Computed values

TaMo<sub>2</sub> (space group P-3m1, trigonal) by HSE03 => density of states within about 0.4 eV of the Fermi level 0.468 states/eV per atom
MgZn2-type KAg<sub>2</sub> by r2SCAN+D3(BJ)-ATM+SOC => density of states within about 0.4 eV of the Fermi level 0.291 states/eV per atom